DFT results

1. InAlPBi(11-20) slab (No. 160), 6.5 Å thick: SevenNet-0 (machine-learned potential) E_surf 0.39 J m⁻²
2. strontium aluminum silicide SrAl2Si2 (No. 164), (11-20) surface plane, 4.2 Å thick: DFT-PBEsol E_surf 0.89 J m⁻²